the reaction Ru(cymene)(chd)* → Ru(cyclo[C(CH(CH3)2)CHCHC(CH2)CHCH])(chd)* + H* on Ru(0001) precovered with 10.1 H per nm² (1.59 nm² cell, chd: 1,3-cyclohexadiene, cymene: p-cymene) was studied in r²SCAN+rVV10//rev-vdW-DF2 (remark: the same calculation in rev-vdW-DF2 missed its lab check on clean surfaces' barriers; the search may have missed a lower arrangement of the layer), where its activation barrier from the adsorbed reactant equals 0.39 eV and its energy of the transition state less that on the clean surface, both relative to the gas equals 0.47 eV.
HCl* → Cl* + H* on Cl-precovered Mo(110) (5.3 Cl atoms/nm²) (supercell area of 1.12 nm²) was studied in rev-vdW-DF2 (remark: this method missed its lab check on clean surfaces' barriers; an adsorbed state may be short-lived; the saddle is mainly another motion than the bond's breaking), where its activation barrier from the adsorbed reactant equals 0.19 eV.